* 4H-SiC, oxygen-oxygen pair (O_i–O_i), 4H polytype, charge -1, spin 1/2, about C1 symmetry, nucleus: C with 4 Si at 1.84 to 2.00 Å and 1 O at 2.10 Å, with the most spin: DD-PBE0 on HSE06 geometries (remark: this charge is never the stable one) A_iso(¹³C) 74.7 MHz, dipolar ¹³C hyperfine coupling constant T (A∥ = a_iso + 2T) 36.8 MHz, spin density integrated over the atom's Voronoi cell 0.356 electrons